Within r2SCAN meta-GGA, hexagonal ZrBr<sub>2</sub> in P6<sub>3</sub>/mmc is found to have a mean electron mass of 0.65 m_e.

Within r2SCAN meta-GGA, InSnSbO6 in P312 is found to have a mean electron mass of 0.23 m_e.

Within r2SCAN meta-GGA, monoclinic CuScSeS in C2/m is found to have a mean electron mass of 1.11 m_e.

I-Cu<sub>2</sub>WSe<sub>4</sub> was studied in r²SCAN+D4, where its mean electron mass equals 1.83 m_e.

trigonal CdSiTeO<sub>6</sub> in P312 was studied in r2SCAN meta-GGA, where its mean electron mass equals 0.34 m_e.

zircon-type ThGeO<sub>4</sub> was studied in r2SCAN meta-GGA, where its mean electron mass equals 0.55 m_e.

ellisite (Tl<sub>3</sub>AsS<sub>3</sub>) was studied in r2SCAN meta-GGA, where its mean electron mass equals 0.52 m_e.

Within r²SCAN+rVV10, half-Heusler ZrCoBi is found to have a mean electron mass of 1.37 m_e.

tetragonal Tl<sub>5</sub>Se<sub>2</sub>I in I4/mcm was studied in GGA-PBE, where its mean electron mass equals 0.27 m_e.

SrCuScSe3 in Cmcm was studied in r2SCAN meta-GGA, where its mean electron mass equals 0.78 m_e.

Within r2SCAN meta-GGA, rhombohedral Ba<sub>2</sub>BiSbO<sub>6</sub> is found to have a mean electron mass of 0.38 m_e.

tetragonal CsMnP in P4/nmm was studied in r²SCAN+rVV10, where its mean electron mass equals 0.66 m_e.